Simulation summary

crystal, case, theory, remark, base-10 logarithm of the uptake rate on Ru(0001) relative to SiOCH at 150 °C, base-10 logarithm of the uptake rate on Ru(0001) relative to SiOCH at 250 °C, base-10 logarithm of the uptake rate on Ru(0001) relative to SiOCH at 350 °C
"bare Ru(0001) vs. methylated amorphous SiO2 standing in for SiOCH, σ(Si-CH3) = 2.8 nm⁻², σ(OH) = 1.4 nm⁻²", "initial uptake of dicarbonyl(cyclopentadienyl)(ethyl)ruthenium after the inhibitor acetylacetone (enol) (100 Pa; a layer with a one-molecule gap in each cell wherever it stays), precursor at 10 Pa", transition-state theory on r²SCAN+rVV10 (no better than guessing on published processes), "this method missed its lab check on sticking probabilities; first steps on ideal surfaces, not a film's selectivity; one patch of a glass that a learned potential made; the slab may have a lower form; this approach missed its lab check on selectivity; uptake on Ru(0001) may be too high", 15.0, 12.3, 10.4